Simulation summary

Q: What does DFT-PBE give for the (010) face of orthorhombic BaLaBi (space group No. 44) (5.2 Å film) (remark: doubtful: the gap is so narrow that the bands may be crossed or inverted)?
A: The theoretical E_gap is 0.03 eV.

Q: What does DFT-PBEsol give for rhombohedral ordered Ge0.1Si0.9 (space group No. 160)?
A: The theoretical largest gap near EF is 0.424 eV and the theoretical HOMO-LUMO gap is 0.424 eV.

Task: estimate the DFT (r2SCAN) result for orthorhombic ordered Sn0.5Ge0.5 (space group No. 44).
Answer: a-axis lattice constant 4.324 angstrom, unit cell dimension b 4.331 angstrom and cell length c 30.83 angstrom

Q: What does r2SCAN+rVV10 give for a neutral native W interstitial in monoclinic ordered WS1.75Se0.25 (space group No. 8) (24-atom cell)?
A: The total magnetic moment per cell is 0.067 μ_B and the largest local magnetic moment (spin contribution) is 0.023 μ_B.